{"compound": "65° (-1 1 -8)/(7 1 2) asymmetric grain boundary in C11b MoSi2", "method": "PBEsol + Landauer transport", "remark": "the same calculation in r2SCAN missed its lab check on pure metals' clean boundaries; a form of nearly equal energy has another resistance; sensitive to the cell, as the crystal has few channels", "RA [fΩ m²]": 32.3, "mean electron reflection probability for incidence from the (-1 1 -8) grain [%]": 83.6, "mean electron reflection probability for incidence from the (7 1 2) grain [%]": 79.6, "specific Landauer conductance (per unit area) [×10¹⁵ S/m²]": 0.02523}
{"compound": "amorphous SiO2 surface bearing 4.1 OH groups per nm²", "system": "inhibitor layer of isopropanol (bound by iPrOH → C3H7O* + H*, opening a bond of the surface), 1.45 nm² cell", "method": "rev-vdW-DF2//r²SCAN+rVV10", "remark": "r2SCAN+rVV10 missed its lab check on layers' densities and losses; one patch of a glass that a learned potential made; sensitive to the site; the slab has a lower form; this layer may not form", "coverage-dependent reaction energy per added molecule (0 to 0.7 molecules per nm²) [eV]": -1.35}